Simulation summary

- MgGeN₂ (space group P2₁/c, No. 14): PBE hole mass (harmonic mean over directions) 0.865 m_e
- BaPbHf₂O₆ (space group Pmm2, No. 25): PBE (remark: doubtful) hole mass (harmonic mean over directions) 1.638 m_e
- Sr3HfZr2O9 (space group P4/mmm): mBJ (remark: doubtful) hole mass (harmonic mean over directions) 1.424 m_e
- SrLa₂TiO₆ (space group R32, No. 155): AM05 (remark: doubtful) hole mass (harmonic mean over directions) 4.063 m_e
- Ga₅AlN₆ (space group R3, No. 146): PBE hole mass (harmonic mean over directions) 0.451 m_e
- ordered Ba₀.₅Sr₀.₅Hf₀.₅Ti₀.₅O₃ (space group Pmmm, No. 47): PBEsol hole mass (harmonic mean over directions) 1.182 m_e
- NaAgLi2H8N4 (space group C2), +3.6% uniaxial strain along [001]: vdW-DF2 hole mass (harmonic mean over directions) 1.721 m_e
- PbSiCl6 (space group C2), +2.4% uniaxial strain along [100]: RPBE+D3 hole mass (harmonic mean over directions) 2.503 m_e